SiH2Cl2 adsorbed on Si-terminated PtSi(011) (axes b < a < c) precovered with 17.7 Pt per nm², 1.58 nm² cell | rev-vdW-DF2 (remark: an adsorbed state may be short-lived; it may split as it lands) | smallest bond length between Cl of the adsorbate and Pt of the surface: 2.79 angstrom | longest Cl-Si bond length in the adsorbate: 2.08 angstrom | longest Si-H bond length in the adsorbate: 1.51 angstrom